According to hybrid DFT (HSE06), interstitial F in a stack of amorphous HfO2 between TiN(001) electrodes with 5.2 more O per nm² (2.5 Å from the electrode's outer plane at interface 1, 8.6×10¹³ per cm²) (remark: one site in one model) has a number of electrons transferred from the defect to the electrode (Bader) of -0.56 and a net atomic charge of F from Bader analysis of -0.81 e.
At the DFT (PBEsol) level, an O vacancy in a stack of amorphous HfO2 between Pt(111) electrodes (2.1 Å from the electrode's outer plane at interface 1, at a site bonded to 2 Hf + 1 Pt, 9.9×10¹³ per cm²) (remark: one site in one model) shows a number of electrons transferred from the defect to the electrode (Bader) of 0.86.
At the hybrid DFT (HSE06) level, oxygen vacancy in TiN(001)/m-ZrO2(010)/TiN(001) stack with 5.5 extra O atoms per nm² (2.0 Å from the outermost electrode layer at interface 1, site with 1 Ti + 2 Zr nearest neighbours, areal density 9.2×10¹³ cm⁻²) (remark: one site in one model; the defect moves or rebonds away from this site; includes another atom's leaving its site) shows a number of electrons transferred from the defect to the electrode (Bader) of 1.12.
According to DFT (r2SCAN), a vacancy on an O site in a stack of (010)-oriented monoclinic HfO2 between Mo(110) electrodes, enriched by 5.6 O atoms per square nanometre (1.9 Å from the outermost electrode layer at interface 1, site with 2 Hf + 1 Mo nearest neighbours, areal density 9.4×10¹³ cm⁻²) (remark: one site in one model) has a number of electrons transferred from the defect to the electrode (Bader) of 0.81 and a shortest Mo-Hf distance across the vacancy of 3.18 Å.
At the hybrid DFT (HSE06) level, Cl on O's site in a stack of amorphous Al2O3 between TaN(001) electrodes with 4.8 more O per nm² (2.0 Å from the electrode's outer plane at interface 1, at a site bonded to 2 Al + 1 Ta, 8.0×10¹³ per cm²) (remark: one site in one model) shows a number of electrons transferred from the defect to the electrode (Bader) of 0.46 and a net atomic charge of Cl from Bader analysis of -0.80 e.
At the hybrid DFT (HSE06) level, interstitial C in a stack of orthorhombic Hf0.5Zr0.5O2 between TiN(111) electrodes with 5.6 more O per nm² (1.4 Å from the terminating plane of the electrode at interface 1, density per area 6.3×10¹³ cm⁻²) (remark: one site in one model; the defect moves or rebonds away from this site; run without spin) shows a number of electrons transferred from the defect to the electrode (Bader) of -0.68 and a net atomic charge of C from Bader analysis of -2.04 e.
At the DFT (PBEsol) level, V_O defect in a stack of a-Al2O3 sandwiched between Mo(110) electrodes (2.5 Å from the outermost electrode layer at interface 2, site with 2 Al + 1 Mo nearest neighbours, areal density 8.9×10¹³ cm⁻²) (remark: one site in one model) shows a number of electrons transferred from the defect to the electrode (Bader) of 0.35.
At the hybrid DFT (HSE06) level, an O vacancy in a stack of amorphous Al2O3 sandwiched between W(110) electrodes, with an excess of 6.2 O per nm² (in a-Al2O3, 5.4 Å from the outermost atomic plane of the electrode at interface 1, coordinated by 4 Al, 8.8×10¹³ cm⁻²) (remark: one site in one model; unstable Bader basins) shows a number of electrons transferred from the defect to the electrode (Bader) of 0.94.
According to DFT (PBEsol), interstitial O in a W(110)/m-HfO2(010)/W(110) stack (1.6 Å from the terminating plane of the electrode at interface 2, density per area 9.4×10¹³ cm⁻²) (remark: one site in one model) has a number of electrons transferred from the defect to the electrode (Bader) of -0.86 and a net atomic charge of O from Bader analysis of -1.26 e.
According to LAK, Si in place of Hf in the a-HfO2 stack between TaN(001) electrodes (2.4 Å from the outermost electrode layer at interface 1, site with 1 N + 6 O nearest neighbours, areal density 8.0×10¹³ cm⁻²) (remark: one site in one model) has a number of electrons transferred from the defect to the electrode (Bader) of 1.39 and a net atomic charge of Si from Bader analysis of 3.30 e.
According to DFT (PBEsol), nitrogen substituted for oxygen in a stack of orthorhombic Hf0.5Zr0.5O2 sandwiched between tungsten (001) electrodes (1.8 Å from the outermost electrode layer at interface 2, site with 1 W + 2 Zr nearest neighbours, areal density 7.5×10¹³ cm⁻²) (remark: one site in one model) has a number of electrons transferred from the defect to the electrode (Bader) of -0.19 and a net atomic charge of N from Bader analysis of -1.46 e.